PBE predicts that a Hᵢ (q = 0) center in ordered Mg₀.₅Zn₀.₅S₀.₅Se₀.₅ (P3m1, #156) (36-atom supercell) has a total magnetic moment per cell of 0.925 μ_B and a largest atomic spin magnetic moment of 0.182 μ_B.
rSCAN predicts that a (110) slab of zinc blende boron monophosphide (6.4 Å thick) has an EA of 5.2 eV.
MS2 gives a sheet of 1T-HfS2 (P-3m1) (2 layers) an ionization energy of 6.6 eV.
Experimentally, PbSe (Fm-3m) has an electron affinity of 4.2 eV. HSE06 gives a (110) slab of rock salt lead(II) selenide (8.8 Å thick) an EA of 3.4 eV.
optB88-vdW gives a two-dimensional (2D) nanosheet of W₃S₄Se₂ (Cm, #8) (1-layer) (remark: doubtful) an EA of 3.7 eV.
PET-OMat-S (machine-learned potential) gives a V_Se (q = 0) center (next to 3 Pt) in ZrPtS₂Se₂ (P3m1, #156) (relative to the pure elements, supercell of 24 atoms) (remark: doubtful: it includes the strain energy of another functional's geometry) a formation energy E_f of 1.7 eV.
PBE gives a (001) slab of perovskite lanthanum indium oxide (8.7 Å thick) an average nearest-neighbor distance of 2.199 Å, a vertical distance between the film's topmost and bottommost nuclei of 7.472 Å and a shortest nearest-neighbor distance of 2.129 Å.
PBE predicts that a (001) slab of rock salt niobium(IV) carbide (Fm3̄m, #225) (13.4 Å thick) has an average nearest-neighbor distance of 2.181 Å, a vertical distance between the film's topmost and bottommost nuclei of 11.28 Å and a shortest nearest-neighbor distance of 2.075 Å.